First-principles data

* B₅AlN₄P₂ (space group R3, rhombohedral): GFN1-xTB (tight binding) hole eff. mass (directional harmonic avg.) 0.627 m₀
* Bi₂YS₄I (space group C2/m, monoclinic): r2SCAN (remark: doubtful: it relaxed to a cell whose proportions differ from the given one's by over 8%) hole eff. mass (directional harmonic avg.) 0.561 m₀
* lithium yttrium scandium telluride Li₂YScTe₄ (space group P2/m, monoclinic): PBEsol hole eff. mass (directional harmonic avg.) 0.298 m₀, Voigt–Reuss–Hill shear modulus 23.59 GPa, E_VRH 58.68 GPa, isotropic Poisson ratio (VRH) 0.243, longitudinal acoustic velocity (polycrystalline average) 3.655 km/s
* Na₃Ba₃As₂Bi (space group P6̄2m, hexagonal), at 4.5 GPa: r2SCAN hole eff. mass (directional harmonic avg.) 0.290 m₀
* Ag₆SbPS₆ (space group R3, rhombohedral): PBEsol hole eff. mass (directional harmonic avg.) 0.519 m₀
* Mg4ZnS5 (space group R-3m): r2SCAN+D4 hole eff. mass (directional harmonic avg.) 0.997 m₀
* NaAgTlAlS₄ (space group I4̄, tetragonal), on the lattice of CuAgTlAlS4: PBEsol hole eff. mass (directional harmonic avg.) 1.193 m₀
* Ag₄In₄S₆TeSe (space group P1, triclinic): mBJ hole eff. mass (directional harmonic avg.) 0.657 m₀
* C₈H₈ClNO₆ (space group P1̄, triclinic), at 2 GPa: HSE06+D3 (remark: doubtful) hole eff. mass (directional harmonic avg.) 3.310 m₀
* CrSCl (space group Pmmn), +1% biaxial strain in the (001) plane, other dimensions held: rev-vdW-DF2 (remark: doubtful: the gap is so narrow that the bands may be inverted) hole eff. mass (directional harmonic avg.) 0.381 m₀
* scandium gallium magnesium oxide ScGaMgO₄ (space group R3m, rhombohedral): LDA hole eff. mass (directional harmonic avg.) 1.411 m₀
* gallium aluminum arsenide GaAl₂As₃ (space group P3m1, trigonal): r2SCAN+D3(BJ) hole eff. mass (directional harmonic avg.) 0.231 m₀